Relaxed structures from a DFT study of B on Mg's site next to B on Mg's site in MgO (Fm-3m)

They can include metastable forms, forms that only their symmetry keeps from distorting, and reference structures, such as a clean host or a free molecule. Many lattices were held, and may come from another functional. Learned potentials proposed many of the starting structures, and made any amorphous part.

A supercell with the defect (2 B, 78 Mg and 80 O atoms, charge +1, net moment 1 μB), relaxed in HSE06:
160
Lattice="4.2038 8.4076 -8.4076 8.4076 8.4076 4.2038 8.4076 -8.4076 4.2038" pbc="T T T"
O 6.312 6.288 -6.299
Mg 8.396 6.289 -6.304
Mg 4.137 6.373 -6.303
Mg 6.319 8.394 -6.307
O 8.402 8.403 -6.298
Mg 10.536 2.048 -4.258
Mg 12.555 -0.01 -4.154
O 8.467 2.105 -4.154
Mg 4.204 4.202 -4.206
O 6.315 4.203 -4.184
Mg 8.409 4.193 -4.197
O 10.515 4.201 -4.217
O 4.158 6.345 -4.199
Mg 6.287 6.318 -4.211
O 8.406 6.302 -4.193
Mg 10.506 6.324 -4.228
O 6.281 8.45 -4.195
Mg 8.403 8.404 -4.199
O 10.499 8.41 -4.195
Mg 12.593 8.394 -4.179
O 8.422 10.512 -4.206
Mg 10.492 10.513 -4.18
O 12.62 10.504 -4.184
O 10.525 12.595 -4.22
Mg 12.602 12.63 -4.177
Mg 12.68 2.049 -2.203
Mg 10.531 4.33 -2.211
O 8.288 0.008 -2.067
O 12.735 0.027 -2.093
Mg 8.507 2.017 -2.078
O 2.1 2.102 -2.101
Mg 4.201 2.106 -2.104
O 6.335 2.11 -2.052
O 14.731 2.126 -2.094
O 4.213 4.206 -2.1
Mg 6.322 4.188 -2.099
O 8.443 4.178 -2.065
Mg 14.737 4.221 -2.116
O 12.652 4.255 -2.122
O 6.304 6.305 -2.105
Mg 8.395 6.316 -2.106
O 10.515 6.328 -2.096
Mg 12.642 6.333 -2.113
O 14.734 6.317 -2.095
O 8.399 8.412 -2.103
Mg 10.508 8.426 -2.104
O 12.617 8.413 -2.097
Mg 14.739 8.408 -2.069
Mg 8.408 10.513 -2.1
O 10.513 10.504 -2.097
Mg 12.616 10.512 -2.072
O 14.73 10.51 -2.07
Mg 16.827 10.499 -2.088
Mg 10.515 12.593 -2.103
O 12.632 12.595 -2.091
Mg 14.706 12.619 -2.081
O 16.809 12.595 -2.101
O 10.65 2.351 -1.872
B 11.018 2.653 -0.523
Mg 10.491 -2.159 -0.052
Mg 12.516 0.016 -0.086
O 12.391 2.251 -0.122
O 10.641 4.028 -0.09
O 18.933 8.431 -0.131
Mg 6.285 -2.123 -0.011
O 8.411 -2.115 0.008
Mg 8.338 -0.104 -0.049
O 2.108 -0.006 -0.014
Mg 4.185 -0.014 0.002
O 6.282 0.001 0.023
Mg 2.11 2.094 -0.017
O 4.191 2.102 0.003
Mg 6.223 2.08 0.008
Mg 14.799 2.116 -0.022
Mg 4.205 4.211 -0.005
O 6.344 4.162 0.002
Mg 8.413 4.201 -0.002
O 14.733 4.205 -0.005
Mg 16.847 4.23 0.008
Mg 12.728 4.321 -0.018
Mg 6.309 6.302 -0.009
O 8.449 6.274 -0.013
O 12.609 6.326 -0.002
Mg 14.76 6.344 0.014
O 16.834 6.316 0.006
Mg 10.526 6.396 -0.012
Mg 8.403 8.419 -0.008
O 10.514 8.425 -0.006
Mg 12.626 8.428 0.005
O 14.716 8.419 0.004
Mg 10.51 10.512 0.006
O 12.625 10.51 0.017
Mg 14.74 10.502 0.033
O 10.51 12.584 0.018
O 8.629 1.98 0.144
Mg 18.928 6.381 0.074
Mg 16.902 8.411 0.078
O 10.37 0.23 0.245
B 10.002 1.578 0.546
O 10.378 2.013 1.92
Mg 6.302 -4.212 2.091
O 8.404 -4.206 2.097
Mg 10.51 -4.211 2.097
O 6.291 -2.115 2.096
Mg 8.394 -2.117 2.107
O 10.504 -2.114 2.097
Mg 12.611 -2.103 2.087
Mg 6.288 -0.021 2.11
O 8.368 -0.022 2.148
O 12.576 0.035 2.069
Mg 14.693 0.005 2.081
Mg 4.204 2.109 2.102
O 6.296 2.099 2.093
Mg 12.602 2.101 2.089
O 14.67 2.109 2.053
O 4.215 4.213 2.095
Mg 6.303 4.226 2.111
O 8.436 4.176 2.072
Mg 10.505 4.205 2.103
O 12.58 4.175 2.069
Mg 14.732 4.215 2.101
O 16.804 4.185 2.1
O 18.919 6.178 2.126
O 6.32 6.293 2.07
Mg 8.4 6.316 2.105
O 10.511 6.272 2.06
Mg 12.609 6.314 2.108
O 14.693 6.291 2.102
Mg 16.887 6.359 2.097
O 8.424 8.404 2.071
Mg 10.498 8.416 2.11
O 12.606 8.408 2.105
Mg 14.699 8.406 2.099
Mg 10.489 -0.109 2.224
Mg 8.298 2.089 2.216
O 8.402 -6.297 4.192
Mg 8.422 -4.197 4.19
O 10.519 -4.204 4.196
O 8.409 -2.099 4.205
Mg 10.519 -2.123 4.225
O 12.616 -2.098 4.189
O 10.505 0.008 4.222
Mg 12.619 0 4.208
O 14.709 0.002 4.176
O 12.566 2.099 4.162
Mg 14.705 2.104 4.188
O 16.803 2.1 4.188
O 10.503 4.163 4.173
Mg 12.6 4.195 4.202
O 14.697 4.196 4.189
Mg 16.814 4.193 4.193
O 8.414 6.301 4.199
Mg 10.494 6.308 4.213
O 12.594 6.289 4.197
Mg 10.494 2.09 4.301
Mg 12.637 -2.082 6.316
O 12.611 0.011 6.288
Mg 14.72 -0.008 6.281
O 14.709 2.116 6.267
Mg 16.814 2.093 6.29
